With PBEsol on HSE06 geometries, we obtain for a Mg_Si-O_N pair in beta-trisilicon tetranitride (charge +1, spin 1, on the N site with 3 Si at a mean 1.74 Å, about C1 symmetry, nucleus: Si with 4 N at 1.72 to 1.74 Å, 4.11 Å from the atom with the most spin, mean of 2 alike) (remark: the isotropic part lacks core polarization) a ²⁹Si isotropic hyperfine coupling constant of 8.74 MHz and a ²⁹Si anisotropic hyperfine parameter b (with A∥ = a + 2b) of 0.03 MHz.
Calculations on LiNi₂P₂ (I4/mmm) (r2SCAN-relaxed structure) with r2SCAN meta-GGA yield a ρ₀λ product along a (constant mean free path approximation) of 11.0 ×10⁻¹⁶ Ω m², a (ρ₀λ)_c, constant mean free path of 11.9 ×10⁻¹⁶ Ω m² and a resistivity × mean free path (constant MFP, based on direction-averaged conductivity) of 11.3 ×10⁻¹⁶ Ω m².
With rev-vdW-DF2, we obtain for substitutional F at a site 2.2 Å below the Rh(111) surface (remark: this method missed its lab check on pure metals) a reaction energy for substituting F for Rh, consuming HF(g) and yielding ½ H₂(g) and Rh(s) of 3.60 eV and a segregation energy E_seg with respect to the same type of site at a depth of 4.3 Å (negative if this site is favoured) of -0.25 eV.
Calculations on intact adsorbed HfI4 on hydroxylated α-Al₂O₃(0001) surface with 15.3 bridging OH groups per nm² (θ = 0.73 nm⁻²) with r2SCAN on r2SCAN+rVV10 geometries yield a ΔVL on adsorption with respect to the adsorbate-free substrate of 2.11 eV.
Calculations on an O atom (bonded to 1 In and 2 Ga; 2.71 Å from the defect) at interstitial H (charge -1; as H on metal; nearest metals Ga at 1.8 Å, In at 1.8 Å, In at 2.9 Å, Ga at 3.0 Å and Ga at 3.3 Å) in non-crystalline In-Ga oxide of metal composition In:Ga = 2:1 with HSE06 on r2SCAN geometries (remark: such values missed their lab check; a learned potential made the glass; usually not the lowest form at this charge) yield a ¹⁷O quadrupole coupling C_Q (eQV_zz/h) of 4.89 MHz.
Calculations on Crᵢ diffusion in hafnium dioxide (Pca2₁) (path: the lowest for long-range travel along one line, charge +3) with r2SCAN meta-GGA (remark: the supercell may bias an open shell's anisotropy; not checked against measurements) yield a lowest principal value of the elastic dipole difference, saddle point minus orientation-averaged ground state (positive = expansive) of -18.3 eV, a middle eigenvalue of ΔP = P_saddle − ⟨P_ground state⟩, with ⟨ ⟩ the average over orientations (positive for lattice expansion) of -9.9 eV and a maximum eigenvalue of the elastic dipole difference P_saddle − ⟨P_gs⟩, with ⟨ ⟩ the average over orientations (positive = expansive) of 11.6 eV.
With harmonic transition-state theory on RPBE//rev-vdW-DF2, we obtain for C₂H₂* dissociation to 2 CH* on Ir(111) pre-covered with 23.3 B atoms/nm² (1.03 nm² surface supercell) (remark: the surface itself rearranges; the layer rearranges into a lower form than its reference; the saddle has no imaginary mode on a rigid slab; the layer rearranges into a higher form than its reference, and a lower one may exist; the search may have missed a lower arrangement of the layer) a log10 of the reverse rate constant in s⁻¹ at 300 °C, per site at unit coverages of -6.8.
Calculations on a Si dangling bond back-bonded to three O atoms near the interface of SiO₂ on Si₀.₇₅Ge₀.₂₅(001) strained to Si (3.6 Å into the amorphous SiO2 from interface 2, total charge 0, reaction: Si• + HCl → Si-Cl + H) with r2SCAN+rVV10 (remark: one path at one site in one model; the released atom ends up bonded, not free; an end point may not be fully relaxed; not checked against measurements) yield an energy of the final state with respect to the neutral dangling bond plus free HCl of -1.87 eV and a reaction energy from isolated reactants to isolated products of -0.62 eV.
Calculations on the gas-phase dissociative ionization e⁻ + ZrF(NH2) → Zr(NH2) + F⁺ + 2 e⁻ with r2SCAN-D4//ωB97X-D3(BJ) (remark: not checked against measurements; a ground state's spin is unsure) yield a 0 K thermochemical limit for the reaction of 24.39 eV.
Calculations on the second transition state in the aqueous cleavage of the Si-F bond of Si(SiH3)3-F (a cluster model of silicon after a halogen's etch) by water (3 further explicit waters, in pure water, associative path; at this point: Si-F breaks and 2 H transfers) with B3LYP-D4/C-PCM yield a length of the Si–F bond to the leaving group of 2.128 Å and a modulus of the imaginary frequency ω_i of 124 cm^-1.
Calculations on thermal ALD of Ru on Ru(0001) from Ru(C2H5)Cp(CO)2, then NH3 (doses: 10 Pa for 2 s then 100 Pa for 10 s, with 5 s purges) with a mean-field microkinetic model on rev-vdW-DF2 (worse than guessing on published processes) (remark: this model missed its lab check; the model has no sink for the precursor's carbon, so any that stays limits growth; no growth of Ru, with solid C favoured; that may be false, as this functional puts deposition too far uphill; deposition starts late, within 200 more cycles) yield a net GPC (Ru, 400 °C) of 0.00 atoms/nm².
With r2SCAN meta-GGA, we obtain for hydrogen interstitial defect in amorphous In-Ga-Zn oxide of metal composition In:Ga:Zn = 10:1:1 (charge +1, hydroxyl O bonded to In at 2.12, 2.27 and 2.31 Å, next O at 1.64 Å from H) (remark: a learned potential made the glass; this method's wavenumbers just missed their lab check) a harmonic O–H bond-stretching wavenumber of 2980 cm^-1, an O–H distance of 1.002 Å and a net atomic charge of H from Bader analysis of 0.63 e.
With rev-vdW-DF2//r2SCAN+rVV10, we obtain for the reaction N-H* + Ru(EtCp)2 → N-Ru(EtCp)* + EtCpH (Ru(EtCp)2 = bis(ethylcyclopentadienyl)ruthenium) on AlN(0001) fully covered by NH₂ and NH₃ in a 3:1 ratio, one per top Al site (1.00 nm² surface unit cell) (remark: not checked against measurements; the polar slab has an unscreened field) a reaction energy including product desorption, relative to the separated reactants of 1.05 eV.
Calculations on the reaction Si(CH₃)₂(NH₂)(NHSiH₃) + H₂O → Si(OH)(CH₃)₂(NH₂) + SiH₃(NH₂) in aqueous solution (undissociated solutes at 1 mol L⁻¹ in pure water, no explicit solvent molecules) with PBE0-D3(BJ)/SMD//B3LYP-D4 (remark: checked against only a few measurements) yield a reaction free energy at 25 °C of -37.7 kJ mol⁻¹.
Calculations on the reaction Hf(CH3)* + 3 F* → HfF3(CH3)(g) at the added Hf atom (originally bonded to 6 F) on HfF₄(100) with a single extra HfF₄ formula unit (surface unit cell of 1.52 nm²) with HSE06-D3(BJ)//r2SCAN+rVV10 (remark: not checked against measurements) yield an E_des(etch product) of 1.63 eV.
With HSE06 hybrid DFT, we obtain for O-vacancy defect near the interface of an amorphous Al₂O₃ film on amorphous InGa₃Zn₂O₈ (0.7 Å into the amorphous Al2O3 from interface 1, total charge 0, reaction: the O vacancy + H2 → 2 H on its cations) (remark: one path at one site in one model; the reactants have a lower arrangement; not checked against measurements) an energy of the initial state with respect to the neutral site plus free H₂ of 1.07 eV.